Simulation summary

When an ordered monolayer of the thiol C18H38S (R-SH → RS* + H*, R = octadecyl, H* on a surface anion) on bare rutile TiO2(110) (grafting density 3.49 molecules/nm², 2 per simulation cell) is calculated with rev-vdW-DF2 (remark: this kind of calculation missed its lab check; sensitive to the slab's thickness; protons moved, so the layer isn't quite the equation's product), the monolayer height, measured from the uncoated surface's highest atom to the molecules' highest atom with H omitted is 14.7 Å.

When an ordered monolayer of the carboxylic acid C9H18O2 (R-COOH → RCOO* + ½ H2, R = octyl) on bare (111)-oriented copper surface (grafting density 4.55 molecules/nm², 1 per simulation cell) is calculated with rev-vdW-DF2 (remark: this kind of calculation missed its lab check), the monolayer height, measured from the uncoated surface's highest atom to the molecules' highest atom with H omitted is 11.1 Å.

We ran rev-vdW-DF2 on an ordered monolayer of the amine C12H27N (R-NH2 → RNH2*, R = dodecyl) on clean α-Al2O3(0001) surface (grafting density 2.56 molecules/nm², 1 per simulation cell) (remark: this kind of calculation missed its lab check) and found that its monolayer height, measured from the uncoated surface's highest atom to the molecules' highest atom with H omitted is 8.6 Å.

When an ordered monolayer of the thiol C11H25NS (R-SH → RS* + ½ H2, R = 11-aminoundecyl) on bare (111)-oriented gold surface (grafting density 4.58 molecules/nm², 1 per simulation cell) is calculated with rev-vdW-DF2 (remark: this kind of calculation missed its lab check; without the metal adatoms that real thiolates bind; without the herringbone reconstruction), the monolayer height, measured from the uncoated surface's highest atom to the molecules' highest atom with H omitted is 14.1 Å.